DFT results

PtS (P42/mmc) (+1% biaxial strain in the (100) plane) was studied in DFT-PBEsol, where its lowest ω_opt(Γ) (< 0 if imaginary) equals 105.7 1/cm.

TiTaMoCo₉ (#99) was studied in MACE-MPA-0 (machine-learned potential), where its lowest ω_opt(Γ) (< 0 if imaginary) equals 96.45 1/cm.

Within DFT-PBE, double perovskite Cs2AgInBr6 (Fm-3m) (at 4.5 GPa) is found to have a lowest ω_opt(Γ) (< 0 if imaginary) of 10.33 1/cm.

Sc₃CdC (#221) was studied in DFT-PBEsol, where its lowest ω_opt(Γ) (< 0 if imaginary) equals 123.9 1/cm.

Na₂SbNbO₆ (#148) was studied in SevenNet-l3i5+D3(BJ) (machine-learned potential), where its lowest ω_opt(Γ) (< 0 if imaginary) equals 74.63 1/cm.

Within GFN1-xTB (tight binding), 4H-germanium (#194) ((0001) biaxial strain, ε∥ = +2.25%, ε⊥ = 0) is found to have a lowest ω_opt(Γ) (< 0 if imaginary) of 42.65 1/cm.

Al₃AsSb₂ (#156) (+1.5% (112̄0) biaxial strain) was studied in DFT-PBE, where its lowest ω_opt(Γ) (< 0 if imaginary) equals 48.26 1/cm.

Within PET-OMat-S (machine-learned potential), Li2ScTiRh4 (R-3m) is found to have a lowest ω_opt(Γ) (< 0 if imaginary) of 99.38 1/cm.

PdAg₃ (#139) (+1.5% strain applied along the [001] axis) was studied in EAM (force field), where its lowest ω_opt(Γ) (< 0 if imaginary) equals 113.5 1/cm.

Within PET-MAD-S 1.6 (machine-learned potential), TaNb2C3 (P-3m1) is found to have a lowest ω_opt(Γ) (< 0 if imaginary) of 87.84 1/cm.

Within DFT (LDA), trigonal Te (P3121) (+2.4% uniaxial strain along [1-100]) is found to have a lowest ω_opt(Γ) (< 0 if imaginary) of 78.08 1/cm.

delta′-LiAl3 (Pm-3m) (+2.25% shear strain between [001] and [110]) was studied in r2SCAN+D3(BJ)-ATM, where its lowest ω_opt(Γ) (< 0 if imaginary) equals 228.4 1/cm.

Within DFT (LDA), Al₂NP (#156) (pressure: 10 GPa) is found to have a lowest ω_opt(Γ) (< 0 if imaginary) of 136.2 1/cm.

SiZrN₂ (#123) was studied in DFT-PBEsol, where its lowest ω_opt(Γ) (< 0 if imaginary) equals -364.3 1/cm.

Within GFN1-xTB (tight binding), lonsdaleite-type tin (-1% (112̄0) biaxial strain) is found to have a lowest ω_opt(Γ) (< 0 if imaginary) of 18.55 1/cm.

Fe₂CoMn (#166) was studied in PET-OMat-S (machine-learned potential), where its lowest ω_opt(Γ) (< 0 if imaginary) equals 110.1 1/cm.

Within PET-MAD-S 1.6 (machine-learned potential), AgAl (#187) (+2.4% (0001) biaxial strain) is found to have a lowest ω_opt(Γ) (< 0 if imaginary) of 128.1 1/cm.

Within DFT-PBE, Nb₅C₂N₃ (#166) is found to have a lowest ω_opt(Γ) (< 0 if imaginary) of 90.15 1/cm.

hcp lead was studied in DFT-PBEsol, where its lowest ω_opt(Γ) (< 0 if imaginary) equals 27.84 1/cm.

Within RPBE, fluorite-type nickel disilicide is found to have a lowest ω_opt(Γ) (< 0 if imaginary) of 292.2 1/cm.

Ga₂AlPSb₂ (#156) was studied in PET-OMat-S (machine-learned potential), where its lowest ω_opt(Γ) (< 0 if imaginary) equals 41.26 1/cm.

ThPt₂Si₂ (#129) (-2% (001) biaxial strain) was studied in DFT-r2SCAN, where its lowest ω_opt(Γ) (< 0 if imaginary) equals 69.52 1/cm.

Within PET-OMAD-S (machine-learned potential), Sn₆SiC₅ (#8) is found to have a lowest ω_opt(Γ) (< 0 if imaginary) of -386.5 1/cm.

GaN (gallium nitride) was studied in LAK, where its lowest ω_opt(Γ) (< 0 if imaginary) equals 154.2 1/cm.

Within DFT-r2SCAN, BaAgBi (#194) is found to have a lowest ω_opt(Γ) (< 0 if imaginary) of 38.71 1/cm.

Within DFT-PBEsol, HfZrO₄ (HZO) (#115) (+2.4% strain applied along the [001] axis) is found to have a lowest ω_opt(Γ) (< 0 if imaginary) of 78.85 1/cm and a mean electronic dielectric constant ε∞ of 5.311.

A free-standing 2D crystal of PdTe₂ (palladium ditelluride) (both in-plane lattice constants changed by -1%) was studied in MACE-MPA-0 (machine-learned potential), where its lowest ω_opt(Γ) (< 0 if imaginary) equals 47.51 1/cm.

Within SevenNet-l3i5+D3(BJ) (machine-learned potential), InGaN2 (P-4m2) is found to have a lowest ω_opt(Γ) (< 0 if imaginary) of 147.0 1/cm.

Within DFT-PBEsol, ZrTiO₄ (zirconium titanate) (#115) (pressure: 6 GPa) is found to have a lowest ω_opt(Γ) (< 0 if imaginary) of -137.5 1/cm.

Within DFT-PBE, ferroelectric lithium niobate (#161) (pressure: 6 GPa) is found to have a lowest ω_opt(Γ) (< 0 if imaginary) of 156.7 1/cm.

InAlN2 (P3m1) (+1% biaxial strain in the (0001) plane, other dimensions held) was studied in DFT-PBEsol, where its lowest ω_opt(Γ) (< 0 if imaginary) equals 144.9 1/cm.

Within DFT-PBEsol, LiCaAgAl (#216) (pressure: 7.5 GPa) is found to have a lowest ω_opt(Γ) (< 0 if imaginary) of 150.0 1/cm.